Simulation summary

Ta replacing Ti in Ti2GaN MAX phase (1 out of 16) was studied in PET-MAD-S 1.6 (machine-learned potential), where its substitutional energy equals 1.15 eV.

La replacing Np in trigonal neptunium trihydride (NpH3) (space group #164) (1 out of 12) was studied in PET-OMat-S (machine-learned potential), where its substitutional energy equals -1.15 eV.

Within PET-OMAD-S (machine-learned potential), Si replacing Cu in L12 AuCu3 (space group #221) (1 out of 24) is found to have a substitutional energy of -0.02 eV.

Nb substituting for Ta in TaPt2Ni (space group Pmmn) (1 in 8) was studied in r²SCAN, where its substitutional energy equals 0.18 eV.

Within r²SCAN, Ta replacing vanadium (site 1 of 3) in tetragonal V6MoRu (space group #123) (1 out of 24) is found to have a substitutional energy of 0.41 eV.

Within r²SCAN, Ge replacing Al in orthorhombic Pt2PdAl (space group #69) (1 out of 8) is found to have a substitutional energy of 1.32 eV.

Within r²SCAN, Br replacing Cl in a sheet of TaGaOCl4 (1 out of 16) is found to have a substitutional energy of 0.40 eV.

Te substituting for Si in hexagonal diamond Si (space group P63/mmc) (1 in 72) was studied in vdW-DF-C09 (remark: doubtful: it includes the strain energy of another functional's geometry), where its substitutional energy equals 1.67 eV.

Mg replacing Ag in tetragonal Pt3Ag (space group #139) (1 out of 8) was studied in GGA-PBEsol, where its substitutional energy equals -2.28 eV.

Ti replacing Al (next to 1 Cl) in monoclinic Al2Te2ClI (space group #8) (1 out of 12) was studied in r2SCAN+D3(BJ)-ATM, where its substitutional energy equals -0.10 eV.

Within optB88-vdW, Sc replacing Zr (3-fold site) in Zr3C2Sn MAX phase (1 out of 18) (remark: doubtful: it includes the strain energy of another functional's geometry) is found to have a substitutional energy of -0.05 eV.

Within MACE-MPA-0 (machine-learned potential), Br replacing S (site 2 of 3) in γ-lithium tetrathiophosphate (1 out of 16) is found to have a substitutional energy of 0.20 eV.